Crystal, Symmetry, System, Method, Remark, Result
Ir₅Y₆(001), "C2/m, No. 12", -, r2SCAN+rVV10, -, surface energy per unit area 1.34 J m-2
B19 IrW(011), -, -, r²SCAN, -, surface energy per unit area 3.08 J m-2
Nb₆O₂₉Sr₁₄, "P1, No. 1", element: O, the Bethe-Salpeter equation for an X-ray absorption spectrum (on r2SCAN's bands), at one of O's 29 sites, O K-edge XANES first-peak cross section (BSE) 1.55 Mb
As₂BKO₈Sr(110), "Cc, No. 9", -, r²SCAN, may be polar, surface energy per unit area 0.73 J m-2
BiLa₃O₇, "Cmcm, No. 63", -, r2SCANh, without LO-TO splitting, highest optical phonon frequency at Γ 670 cm-1
GaNaTe₂, "I4/mcm, No. 140", -, Boltzmann equation in r2SCAN, -, "mean relative phonon linewidth at room temperature (BTE, r2SCAN) 10.10 %"
Cu₅Na₂O₁₄Si₄, "P-1, No. 2", -, HSE06, with a line 87% as strong at 486 cm⁻¹, position of the strongest Raman peak (HSE06) 101 cm-1
ordered Cu₃Ta₀.₅Nb₀.₅S₄, "P-4m2, No. 115", -, HSE06, -, computed E_g 2.68 eV